{"compound": "HfHgLaSb3", "space_group": "No. 11", "method": "DFT-r2SCAN", "remark": "without LO-TO splitting", "maximum zone-center phonon frequency (no LO-TO splitting) [cm-1]": 159}